Q: What does MACE-MPA-0 (machine-learned potential) give for GaAl2N3 (space group Cmc21)?
A: The bulk modulus is 175 GPa.

Task: estimate the MACE-MPA-0+D3(BJ) (machine-learned potential) result for CaMg2I6 (space group C2/m, No. 12).
Answer: bulk modulus 16 GPa

Task: estimate the MACE-MPA-0 (machine-learned potential) result for TaNb5N6 (space group P-6, No. 174).
Answer: bulk modulus 329 GPa

Task: estimate the PET-OMAD-S (machine-learned potential) result for La3ScGe3 (space group P-6m2, No. 187) (remark: doubtful: it relaxed to a cell whose proportions differ from the given one's by over 8%).
Answer: bulk modulus 55 GPa

Task: estimate the MACE-MPA-0 (machine-learned potential) result for Sc3Ga5BAl3N12 (space group P31m, No. 157).
Answer: bulk modulus 156 GPa

Q: What does DFT (r2SCAN) give for Al2InN3 (space group Cmc2_1, No. 36)?
A: The bulk modulus is 186 GPa.

Q: What does PET-OMat-S (machine-learned potential) give for PtNiGeSi (space group Pmn21)?
A: The bulk modulus is 149 GPa.

Q: What does PET-OMAD-S+D3(BJ) (machine-learned potential) give for Hf3SSe5 (space group Cm, No. 8)?
A: The bulk modulus is 43 GPa.